Computed values

PBEsol+DMFT gives Pt2Ni5 (100) in C2/m (4.0-Å-thick slab) a largest screened d-shell local moment in the paramagnetic phase of 0.672 Bohr magnetons, a largest equal-time local magnetic moment of any d shell of 1.065 Bohr magnetons and a quasiparticle mass enhancement of 3.041. r2SCAN predicts that the (110) surface of Sr2AuSb in Fm-3m (13.7 Å film) has a CBM depth below vacuum of 2.71 eV. r2SCAN gives a neutral Ti vacancy (11-fold site) in Ti5Ge3 in Fmmm (32-atom cell) an average outward displacement of the defect's nearest neighbors of -0.001 Å and a largest displacement of a host atom of 0.126 Å. r2SCAN predicts that neutral V_Lu in a sheet of LuScS2Br2 (simulation box of 36 atoms) (remark: doubtful: the moment doesn't fit the electron count, so bands are partly filled on this k-mesh) has a total spin moment ms of the cell of 2.005 Bohr magnetons and a largest single-site spin moment (m_max) of 0.601 Bohr magnetons. r2SCAN gives Ta8Ru (110) in I4/mmm (6.9-Å-thick slab) a work function Φ of 4.91 eV. HISS gives Ca2SF2 in P-3m1 a theoretical energy band gap of 5.26 eV. r2SCAN gives neutral V_Te in a sheet of SiBiTe3 (simulation box of 30 atoms) a thickness d from the bottommost to the topmost atom of 4.092 Å, an average outward displacement of the defect's nearest neighbors of -0.434 Å and a largest displacement of a host atom of 0.442 Å. PBEsol gives Ge_C in Ti4InSiC2 in P-6m2 (1 out of 8) a mean density of states in a window of roughly ±0.4 eV centred on EF of 0.421 states/eV per atom.